First-principles data

| Formula | Case | Theory | Remark | Result |
|---|---|---|---|---|
| perovskite SrTiO3 with 1 Sr for Ti and 1 O vacancy in 8 formula units | lowest arrangement found, stress-free, space group P1, pseudocubic axes a ≤ b ≤ c, single domain at 0 K and fixed strain | r2SCAN+rVV10 with PBEsol's Born charges and ε∞ | this method missed its lab check; the cell is polar, so this may be a frozen ferroelectric's response; omits the quantum motion that keeps real SrTiO3 non-polar | mean static permittivity 52.0; static permittivity along a 52.8; static permittivity along b 66.7; static permittivity along c 36.5 |
| rutile TiO2 with 2 Al for Ti and 1 O vacancy in 16 formula units | lowest arrangement found, (101) film at -1% biaxial strain, space group P1, the ideal rutile cell's axes, single domain at 0 K and fixed strain | GGA-PBEsol | the same calculation in r2SCAN+rVV10 missed its lab check; the rutile cell can't hold a distortion that may lower it; a very soft mode makes the permittivity uncertain normal to the film; functionals disagree over twofold along one direction; for one orientation of the dopants; the cell is polar, so this may be a frozen ferroelectric's response; undoped rutile TiO2 comes out much too soft | mean static permittivity 1420; static permittivity normal to the film 3320; static permittivity along a 177; static permittivity along b 140; static permittivity along c 3960 |
| tetragonal (P42/nmc) ZrO2 with Ce on 6.25% of the cation sites | clamped to the polar phase's (001) plane at +2% biaxial strain, in its own lowest orientation, one quasi-random Zr30Ce2O64 cell | r²SCAN | the same calculation in r2SCAN+rVV10 missed its lab check; the tetragonal cell is distorted, and is tetragonal only on average | mean static permittivity (at fixed strain) 20.1; static permittivity normal to the film (at fixed strain, with its fourfold axis in the film's plane) 21.9; lowest principal static permittivity (at fixed strain) 15.8; middle principal static permittivity (at fixed strain) 21.8; highest principal static permittivity (at fixed strain) 22.7 |
| polar Pca2₁ Hf₀.₅Zr₀.₅O₂ containing Lu on 18.8% of cation sites together with compensating O-site vacancies on 4.69% of O sites | no applied stress, one SQS realization with cell contents Hf₁₃Zr₁₃Lu₆O₆₁ | DFT-LDA | the polar phase is strongly distorted | mean static permittivity (at fixed strain) 25.4; static permittivity along the long axis a (at fixed strain) 21.2; static permittivity along b (at fixed strain) 24.9; static permittivity along the polar axis c (at fixed strain) 30.2 |
| Ca-substituted Ruddlesden-Popper Sr₂TiO₄ (2 Ca on Sr sites per 4 f.u.) | lowest arrangement found, stress-free, space group Cm, the ideal Ruddlesden-Popper cell's axes a ≤ b, single domain at 0 K and fixed strain | GGA-PBEsol | the same calculation in r2SCAN+rVV10 missed its lab check; a very soft mode makes the permittivity uncertain along one axis; its symmetry isn't settled | mean static permittivity 69.9; static permittivity along a 85.9; static permittivity along b 103; static permittivity along c 20.6 |
| polar Pca2₁ ZrO₂ containing Al on 6.25% of cation sites together with compensating O-site vacancies on 1.56% of O sites | (111) layer biaxially strained by +2%, one Zr₃₀Al₂O₆₃ quasirandom cell, no configurational averaging | GGA-PBEsol | not checked against measurements | mean static permittivity (at fixed strain) 31.2; static permittivity normal to the film (at fixed strain) 32.7; mean optical permittivity 5.36; static permittivity along the long axis a (at fixed strain) 22.7; static permittivity along b (at fixed strain) 32.0; static permittivity along the polar axis c (at fixed strain) 38.9 |
| HfO₂:(Gd,Nb) in the polar Pca2₁ phase, on 6.25% and 6.25% of cation sites respectively | no applied stress, one SQS realization with cell contents Hf₂₈Gd₂Nb₂O₆₄ | r2SCAN+rVV10 | - | mean static permittivity (at fixed strain) 22.4; static permittivity along the long axis a (at fixed strain) 19.8; static permittivity along b (at fixed strain) 24.5; static permittivity along the polar axis c (at fixed strain) 22.8 |
| polar Pca2₁ Hf₀.₅Zr₀.₅O₂ containing Gd on 6.25% of cation sites together with compensating O-site vacancies on 1.56% of O sites | (001) layer biaxially strained by +1%, one Hf₁₅Zr₁₅Gd₂O₆₃ quasirandom cell, no configurational averaging | DFT-LDA | not checked against measurements | mean static permittivity (at fixed strain) 23.8; static permittivity normal to the film (at fixed strain) 24.8; mean optical permittivity 5.26; static permittivity along the long axis a (at fixed strain) 20.8; static permittivity along b (at fixed strain) 25.9; static permittivity along the polar axis c (at fixed strain) 24.8 |
| Pca21-phase Hf₀.₅Zr₀.₅O₂ with germanium on 3.12% of its cation sites and charge-uncompensated vacancies on 1.56% of its O sites | no applied stress, one SQS realization with cell contents Zr₁₆Hf₁₅GeO₆₃ | DFT-LDA | not checked against measurements | mean static permittivity (at fixed strain) 24.3; mean optical permittivity 5.40; static permittivity along the long axis a (at fixed strain) 23.3; static permittivity along b (at fixed strain) 25.0; static permittivity along the polar axis c (at fixed strain) 24.5 |
| polar orthorhombic (Pca21) Hf0.5Zr0.5O2 with Sr on 3.12% of the cation sites and compensating vacancies on 1.56% of the O sites | (111) film at -3% biaxial strain, one quasi-random Zr16Hf15SrO63 cell | DFT-LDA | not checked against measurements | mean static permittivity (at fixed strain) 22.6; static permittivity normal to the film (at fixed strain) 24.1; mean optical permittivity 5.30; static permittivity along the long axis a (at fixed strain) 19.0; static permittivity along b (at fixed strain) 22.7; static permittivity along the polar axis c (at fixed strain) 26.2 |
| polar Pca2₁ HfO₂ containing Ca on 3.12% of cation sites together with compensating O-site vacancies on 1.56% of O sites | (001) layer biaxially strained by +3%, one Hf₃₁CaO₆₃ quasirandom cell, no configurational averaging | GGA-PBEsol | not checked against measurements | mean static permittivity (at fixed strain) 27.0; static permittivity normal to the film (at fixed strain) 27.9; mean optical permittivity 5.04; static permittivity along the long axis a (at fixed strain) 21.8; static permittivity along b (at fixed strain) 31.4; static permittivity along the polar axis c (at fixed strain) 27.9 |
| polar Pca2₁ ZrO₂ containing Ba on 3.12% of cation sites together with compensating O-site vacancies on 1.56% of O sites | (001) layer biaxially strained by -3%, one Zr₃₁BaO₆₃ quasirandom cell, no configurational averaging | GGA-PBEsol | not checked against measurements | mean static permittivity (at fixed strain) 24.5; static permittivity normal to the film (at fixed strain) 28.1; mean optical permittivity 5.52; static permittivity along the long axis a (at fixed strain) 20.8; static permittivity along b (at fixed strain) 24.5; static permittivity along the polar axis c (at fixed strain) 28.1 |
| ZrO₂:(Ba,Ta) in the polar Pca2₁ phase, on 3.12% and 6.25% of cation sites respectively | no applied stress, one SQS realization with cell contents Zr₂₉Ta₂BaO₆₄ | r2SCAN+rVV10 | - | mean static permittivity (at fixed strain) 26.5; static permittivity along the long axis a (at fixed strain) 22.8; static permittivity along b (at fixed strain) 29.1; static permittivity along the polar axis c (at fixed strain) 27.6 |
| m-HfO₂ (space group P21/c) with uncompensated oxygen vacancies at 3.12% of oxygen sites | Hf₃₂O₆₂ supercell in its lowest-energy orientation, clamped to the 0% biaxially strained (111) plane of the polar phase | r2SCAN+rVV10 | not checked against measurements; the monoclinic phase is strongly distorted | mean static permittivity (at fixed strain) 24.4; static permittivity normal to the film (at fixed strain, with its long axis at about 55° to the film's normal, its twofold axis at about 55° to the film's normal and the normal within its acute angle) 19.9; mean optical permittivity 4.96; lowest principal static permittivity (at fixed strain) 15.4; middle principal static permittivity (at fixed strain) 22.1; highest principal static permittivity (at fixed strain) 35.8 |
| HfO₂:(Ga,Ta) in the polar Pca2₁ phase, on 12.5% and 12.5% of cation sites respectively | no applied stress, one SQS realization with cell contents Hf₂₄Ga₄Ta₄O₆₄ | r2SCAN+rVV10 | - | mean static permittivity (at fixed strain) 23.6; static permittivity along the long axis a (at fixed strain) 19.2; static permittivity along b (at fixed strain) 26.2; static permittivity along the polar axis c (at fixed strain) 25.5 |
| (Mg, Sb) co-doped rutile TiO₂ with 1 Mg and 2 Sb on Ti sites in 8 formula units | lowest-energy configuration found, relaxed at zero stress, space group Imm2, ideal rutile axes a ≤ b, single domain, clamped, 0 K | DFT-LDA | the same calculation in r2SCAN+rVV10 missed its lab check; functionals disagree over twofold along one direction; the cell is polar, so this may be a frozen ferroelectric's response; undoped rutile TiO2 comes out much too soft | mean static permittivity 78.8; static permittivity along a 102; static permittivity along b 102; static permittivity along c 31.6 |
| polar orthorhombic (Pca21) ZrO2 with S on 3.12% of the anion sites | relaxed lattice, Zr₃₂O₆₂S₂ simulation cell | HSE | - | mean static permittivity (at fixed strain) 25.8; static permittivity along the long axis a (at fixed strain) 22.5; static permittivity along b (at fixed strain) 27.4; static permittivity along the polar axis c (at fixed strain) 27.5 |
| rutile TiO2 with 2 Ga for Ti and 1 O vacancy in 8 formula units | lowest arrangement found, (101) film clamped to the lattice of MoO2, space group P1, the ideal rutile cell's axes, single domain at 0 K and fixed strain | DFT-LDA | the same calculation in r2SCAN+rVV10 missed its lab check; for one orientation of the dopants; undoped rutile TiO2 comes out much too soft | mean static permittivity 85.1; static permittivity normal to the film 51.6; static permittivity along a 69.8; static permittivity along b 129; static permittivity along c 56.0 |
| Ti-doped polar orthorhombic HfO₂ (Pca2₁) with Ti on 6.25% of cation sites | no applied stress, one SQS realization with cell contents Hf₃₀Ti₂O₆₄ | GGA-PBEsol | - | mean static permittivity (at fixed strain) 24.5; static permittivity along the long axis a (at fixed strain) 21.7; static permittivity along b (at fixed strain) 27.3; static permittivity along the polar axis c (at fixed strain) 24.4 |
| P21/c Hf₀.₅Zr₀.₅O₂ with 6.25% of the cations replaced by Ge | film constrained in plane to the (001) net of the polar phase, biaxially strained by -2%, own lowest-energy orientation, alloy modeled by one Hf₁₅Zr₁₅Ge₂O₆₄ SQS | GGA-PBEsol | not checked against measurements | mean static permittivity (at fixed strain) 18.9; static permittivity normal to the film (at fixed strain, with its long axis along the film's normal and its twofold axis in the film's plane) 16.0; mean optical permittivity 5.15; lowest principal static permittivity (at fixed strain) 15.8; middle principal static permittivity (at fixed strain) 20.0; highest principal static permittivity (at fixed strain) 20.8 |
| dysprosium-doped TiO₂ anatase with interstitial hydrogen (1 Dy in place of Ti and 1 H_int in 8 formula units) | most stable configuration found, cell and ions fully relaxed, P1 symmetry, ideal anatase axes (a ≤ b), single-domain response at fixed strain, T = 0 K | GGA-PBEsol | the same calculation in r2SCAN+rVV10 missed its lab check; functionals disagree over twofold along one direction; the cell is polar, so this may be a frozen ferroelectric's response | mean static permittivity 55.5; static permittivity along a 43.4; static permittivity along b 97.5; static permittivity along c 25.4 |
| t-ZrO₂:La (P42/nmc) with 6.25% La on the cation sublattice and 1.56% charge-compensating V_O on the O sublattice | film constrained in plane to the (001) net of the polar phase, biaxially strained by -3%, own lowest-energy orientation, alloy modeled by one Zr₃₀La₂O₆₃ SQS | r²SCAN | the same calculation in r2SCAN+rVV10 missed its lab check; functionals disagree widely | mean static permittivity (at fixed strain) 63.6; static permittivity normal to the film (at fixed strain, with its fourfold axis along the film's normal) 19.8; lowest principal static permittivity (at fixed strain) 19.8; middle principal static permittivity (at fixed strain) 50.4; highest principal static permittivity (at fixed strain) 120.5 |
| polar orthorhombic (Pca21) Hf0.5Zr0.5O2 with Si on 3.12% of the cation sites | stress-free, one quasi-random Zr16Hf15SiO64 cell | DFT-LDA | - | mean static permittivity (at fixed strain) 22.8; static permittivity along the long axis a (at fixed strain) 20.1; static permittivity along b (at fixed strain) 24.5; static permittivity along the polar axis c (at fixed strain) 23.6 |
| tetragonal (P42/nmc) ZrO2 with La on 12.5% of the cation sites and F on 6.25% of the anion sites | stress-free, one quasi-random Zr28La4O60F4 cell | DFT-LDA | the same calculation in r2SCAN+rVV10 missed its lab check; the tetragonal cell is distorted, and is tetragonal only on average | mean static permittivity (at fixed strain) 32.8; lowest principal static permittivity (at fixed strain) 24.1; middle principal static permittivity (at fixed strain) 35.0; highest principal static permittivity (at fixed strain) 39.3 |